First-principles data

- non-crystalline SiO₂ with 4.1 surface OH per nm², reaction O-H* + O-Si(nPr)(OMe)2* → (O)2Si(nPr)(OMe)* + MeOH (later ligand exchange; following O-H* + Si(nPr)(OMe)3 → O-Si(nPr)(OMe)2* + MeOH; the grafted Si is bonded to one O of the surface), cell cross-section 1.45 nm² parallel to the surface: ωB97M-V//r²SCAN+rVV10 (remark: r2SCAN+rVV10 missed its lab check on barriers; one patch of a glass that a learned potential made; the saddle covers only part of the step) ΔE‡ 1.42 eV, activation energy of the reverse reaction starting from the adsorbed products 1.06 eV
- Si(100)-(2×1) slab fully H-capped at the dimers, one H per dimer atom, etch step (*Si)2(*SiH)SiH + CF2(g) → (*Si)(*SiH)SiH-CF2-*Si (CF2 inserting into the Si-Si back bond), simulation cell with a 1.18 nm² cross-section parallel to the surface: ωB97M-V//r²SCAN+rVV10 with a CCSD(T) cluster correction (remark: r2SCAN+rVV10 missed its lab check on barriers) energy barrier from the adsorbed state 0.69 eV, E_TS − E_separated reactants 0.49 eV, energy barrier for the back reaction 2.05 eV, overall barrier height, max(E_j − E_i) for state j after state i 0.69 eV